formula & symmetry & system & functional & density of electronic states g(E) within roughly 0.2 eV on either side of the Fermi level [states/eV per atom] \\
\hline
Zn$_3$Al(110) slab & P4/mmm & 7.8 Å thin film & DFT (LDA) & 0.400 \\